Calculations on a single Na adatom on Cu(111) with GGA-PBEsol (remark: the same calculation in r2SCAN+rVV10 missed its lab check on metal adatoms) yield an adsorption energy referenced to the isolated gas-phase atom (negative if bound) of -2.207 eV.